Computed values

According to LDA + Landauer transport, the Σ13 (510)[001] symmetric tilt grain boundary in CsCl-type RuAl (remark: the same calculation in r2SCAN missed its lab check on pure metals' clean boundaries; its magnetic state is unsure) has a resistance-area product of 0.606 fΩ m², a mean electron reflectance of 43.8 % and an area-normalized Landauer conductance of 0.7233 ×10¹⁵ S/m².
At the PBEsol + Landauer transport level, the fcc Cu(111)/hcp Ti(0001) (4 atomic layers)/fcc Cu(111) stack (stack listed bottom to top, 4:3:4 surface unit cells, maximum strain 0.4%, twist between close-packed rows of successive crystals 30° then 30°, leads twinned) (remark: the same calculation in r2SCAN missed its lab check on sharp joins of pure metals; an idealized interface) shows a resistance-area product of 4.11 fΩ m², a mean electron reflectance of 82.1 % and an area-normalized Landauer conductance of 0.1997 ×10¹⁵ S/m².
According to PBEsol with spin–orbit coupling + Landauer transport, the asymmetric 52.2° grain boundary (3 -4 0)/(2 -11 10) (Σ75) in bcc Ta (remark: the same calculation in r2SCAN missed its lab check; may depend on the cell's size; may not be converged) has a resistance-area product of 0.759 fΩ m², a mean electron reflectance of 57.1 % and an area-normalized Landauer conductance of 0.7519 ×10¹⁵ S/m².
According to r²SCAN + Landauer transport, the (-3 0 1)/(-5 -1 8) asymmetric GB (θ = 50°) of MoSi<sub>2</sub> (C11b) (remark: this method missed its lab check on pure metals' clean boundaries; sensitive to the cell, as the crystal has few channels; a form of nearly equal energy has another resistance) has a resistance-area product of 53.9 fΩ m², an average electron reflection coefficient, incident from the (-3 0 1) grain of 85.8 %, an average electron reflection coefficient, incident from the (-5 -1 8) grain of 87.9 % and an area-normalized Landauer conductance of 0.01611 ×10¹⁵ S/m².